r2SCAN+rVV10 gives the reaction B-N + HF → B-F + H-N of one molecule with one B-N bond in amorphous Si₂₈B₂₄N₅₄C₈H₁₀ cell representing SiBCN with 8 at.% H (at one 1.51 Å bond picked as typical, with the attacked B bonded to 2 N and 1 C, and the leaving N to 1 B and 2 Si at angles of 124° and 140° to the bond, with the molecule beside it, before it reacts) (remark: the glass is a bond-switching model) a d(B–N) between the attacked and leaving atoms of 1.53 Å, a B–F_mol distance at the attacked B of 2.02 Å, a distance between the F of the molecule and the transferred H of 0.97 Å and a distance between the leaving-group nitrogen and the transferring hydrogen of 2.39 Å.

r2SCAN+rVV10 gives the reaction B-N + H2 → B-H + H-N of one molecule with one B-N bond in amorphous sp²-BN (at one 1.51 Å bond picked for a low transition state and for a low product, with the attacked B bonded to 3 N, and the leaving N to 3 B at angles of 105° and 135° to the bond, with the molecule beside it, before it reacts) (remark: the glass is a bond-switching model) a d(B–N) between the attacked and leaving atoms of 1.51 Å, a distance from the molecule-derived attacking H to the attacked B site of 2.33 Å, a r(attacking H···transferred H) of 0.75 Å and a distance between the leaving-group nitrogen and the transferring hydrogen of 3.00 Å.